{"formula": "orthorhombic RbHS", "sg": "Cmcm, No. 63", "case": "3 GPa, relaxed from Cmcm", "xc": "r²SCAN+D3(BJ)", "static dielectric constant": 6.0}
{"formula": "rhombohedral Ga2AlBP4", "sg": "R3m, No. 160", "xc": "DFT (PBEsol)", "remark": "doubtful", "static dielectric constant": 11.8}
{"formula": "monoclinic bismuth scandium sulfide BiScS3", "sg": "P21/m, No. 11", "xc": "DFT (PBEsol)", "static dielectric constant": 27.1}
{"formula": "orthorhombic YAgTeSe", "sg": "Cmm2, No. 35", "xc": "DFT (PBEsol)", "remark": "doubtful", "static dielectric constant": 19.7}